r2SCAN on r2SCAN+rVV10 geometries predicts that a surface Ir atom (bonded to 9 Ir, and to C of the adsorbate; 0.2 Å above the adsorbate-free surface's top heavy atom) beside intact adsorbed COS on Ir(111) (clean surface) (0.98 nm⁻² coverage) (remark: at best metastable, as a reacted form is lower) has a net Bader charge of the iridium atom in the ground state of 0.07 e and a net Bader charge of the core-ionized iridium atom, core-hole charge included of -0.09 e. HSE06 + Boltzmann transport with a constant mean free path predicts that MgOs₃B₄ [Cmcm] (r2SCAN cell and atomic positions, with b > c > a) (remark: the same calculation in r2SCAN missed its lab check; so anisotropic that a polycrystal's value can lie far from the mean) has an ordinary Hall coefficient R0 at 295 K in a weak field parallel to a (negative for electron-like carriers) of -2.37 ×10⁻¹⁰ m³/C, an ordinary RH (B ∥ b, B → 0, 295 K) of 2.00 ×10⁻¹⁰ m³/C, an ordinary weak-field Hall coefficient at 295 K with the field along the c axis (negative for electron-like carriers) of -0.253 ×10⁻¹⁰ m³/C and a directional mean of the ordinary Hall coefficient for ωcτ ≪ 1 at 295 K (RH < 0 for electrons) of -0.209 ×10⁻¹⁰ m³/C.